Computed values

corundum aluminium oxide, V_O-mediated C_O diffusion, charge state -2
functional: DFT-r2SCAN
remark: only the highest hops were relaxed with spin polarisation
Em (along [2 -2 1] and possibly other directions): 4.79 eV

tetragonal zirconium oxide, interstitial Na diffusion, charge state +1
functional: DFT-HSE06
remark: With this defect the whole of the smaller supercell can distort from the tetragonal structure, and fall in r2SCAN by 0.2 eV
3D migration barrier: 2.54 eV

rhombohedral lanthanum aluminum oxide, interstitial F diffusion, charge state +1
functional: DFT-r2SCAN
remark: With closed shells: r2SCAN's barrier changed by +0.34 eV from the smaller supercell to the larger, so it may not be converged in the cell's size; only the highest hops were relaxed with spin polarisation
Em (along [1 0 0] and possibly other directions): 2.00 eV

orthorhombic disilicon dinitride oxide, V_N-mediated S_N diffusion, charge state +2
functional: DFT-HSE06
remark: r2SCAN's barrier changed by -0.34 eV from the smaller supercell to the larger, so it may not be converged in the cell's size; Of the many placings with an O atom on a site of N, only 15 close ones were among the starts
[0 0 1] migration barrier: 5.36 eV
highest transition state energy for dopant hopping: 4.75 eV